r2SCAN meta-GGA run on Ni5Cu7 (Cmmm), (010) surface finished: surface energy = 2.02 J/m2
r2SCAN meta-GGA run on tetragonal Hg3Zr5(104) surface (No. 123) finished: surface energy = 1.46 J/m2